Calculated properties

Crystal  Space group  System  Method  Remark  Result  measured
B2 indium monotelluride  -  -  r2SCAN+rVV10  -  B_0 46 GPa  bulk modulus 90.2 GPa (8-coordinate, high-pressure phase)
rocksalt titanium nitride  -  -  r2SCAN  -  percentage of the positive CTE contribution offset by negative-Grüneisen modes at 300 K (r2SCAN) 0.00 %; r2SCAN full-QHA average linear CTE at 300 K 7.2 ppm/K  linear thermal expansion coefficient 9.35 10⁻⁶/K (cubic)
SrCo2(AsO4)2  P-3, #147  -  r2SCAN+U  -  highest magnetic moment on any atom 2.49 Bohr magnetons; net magnetization 0.00 T; energy gain of the FM state over the most stable alternative spin configuration -1 meV per magnetic atom  -
Fe2CoAl  P4/nmm  (001) surface  r2SCAN  -  surface energy σ 2.28 J m⁻²  -
BaCuScTe3  Cmcm, #63  -  r2SCAN+rVV10  -  magnetization M 0.00 Bohr magnetons per atom  -
Sc2MgCu3  P-3m1, #164  -  r2SCAN  -  r2SCAN resistivity of a square wire of width 8 nm at 300 K, including any spin-orbit correction 48.4 micro-ohm cm; Drude relaxation time at 300 K (r2SCAN, with any spin-orbit correction) 10.1 fs; ρ_ph(77 K) from Ziman's formula (r2SCAN, with any SOC correction) 5.45 micro-ohm cm; plasma energy ħω_p calculated with r2SCAN, including any SOC shift 3.99 eV; phonon-limited TCR at 300 K 0.356 % per K; maximum-to-minimum directional resistivity ratio from r2SCAN with any spin-orbit coupling correction 1.04  -
Pd2Ge  Pnma, #62  -  Meep, on r2SCAN  -  WGP extinction ratio at 248 nm 25.6 dB; WGP transmission T (λ = 248 nm) 44 %  -
Ag2GeTe2S  Cmc21, #36  -  r2SCAN+rVV10  -  formation energy -0.09 eV/atom  -
V2Ru3Si  P-3m1, #164  -  r2SCAN  -  cell volume per atom 13.0 Å3/atom  -
Fe5Ga3  Cmmm, #65  -  r2SCAN  -  cell volume per atom 12.7 Å3/atom  -
Y3HfN4  Cmmm, #65  -  the Boltzmann equation for a metal (r2SCAN, scaled by Ziman's formula, with PBEsol's spin-orbit correction)  -  ρ_ph(77 K) from Ziman's formula (r2SCAN, with any SOC correction) 1.05 micro-ohm cm  -
Ho3Sc2S7  Cm, #8  -  r2SCAN  -  B_0 89 GPa  -
InAsSe  P21/m  -  r2SCAN+rVV10  -  formation energy -0.40 eV/atom  -
RbCaF3  Pm-3m  -  r2SCAN  -  formation energy -3.73 eV/atom  -
Ag2SiP2  I-42d, #122  -  r2SCAN  -  calculated band gap 0.38 eV  -
calcium stannate  R-3, #148  -  r2SCAN  -  density 5.14 g cm⁻³; E_hull (compound itself excluded from the hull) 13 meV/atom; atomisation energy per atom 5.26 eV/atom  CaSnO3 (perovskite type, Pnma): density 5.572 g/cm³ (X-ray cell volume)
Zr5GaSn3  P63/mcm, #193  -  Eliashberg theory (on r2SCAN's linear response, with PBEsol's spin-orbit correction)  -  λ⟨ω²⟩ 129.5 meV²; Allen-Dynes logarithmic average frequency ω_ln (r2SCAN, any SOC correction included) 14.9 meV  -
Zr6ZnSn  Pm-3, #200  -  r2SCAN  -  modulus of elasticity in shear 55 GPa; E 140 GPa  -
NaZn2InTe4  I-42m, #121  -  r2SCAN  -  aa component of the lattice thermal conductivity tensor at 300 K (BTE with r2SCAN force constants) 2.21 W/m-K; component of the lattice thermal conductivity tensor along b at 300 K (DFT-r2SCAN, BTE) 2.21 W/m-K; c-axis κ_lat at 300 K from first-principles Boltzmann transport (r²SCAN) 1.86 W/m-K; Λ_50 at 300 K (phonon BTE, r2SCAN) 32.6 nm; κ_L (avg., isotopically pure, 300 K, r2SCAN-BTE) 2.11 W/m-K; four-phonon contribution to the total scattering rate of heat-carrying phonons at 300 K (BTE, r2SCAN) 19.9 %  -
AsI7  P-421m, #113  -  r2SCAN, static, by perturbation theory  -  maximum co-polarised NLO coefficient d in the static limit 143.36 pm/V; powder-averaged static SHG coefficient 104.93 pm/V  -
HfZrTi2Sb2  I4mm, #107  wavelength: 555, thickness: 200  PBEsol  -  smallest eigenvalue of the plasma frequency tensor 2.04 eV; middle principal plasma frequency normalised by the highest 1; reflectance (555 nm) 52 %; Q_LSP (−ε′/ε″) at 555 nm 0.00; L* value 77.3; CIE a* -3  -
SnGe2Si  I-42d  -  r2SCAN  -  calculated minimum direct band gap 0.78 eV  -
Tl5Nb2S4Br9  Immm, #71  (110) facet  r2SCAN+rVV10  -  ionization potential 5.35 eV  -
Nd2O2S  P-3m1  -  r2SCAN+rVV10  4f moments left out  magnetization M 0.00 Bohr magnetons per atom  -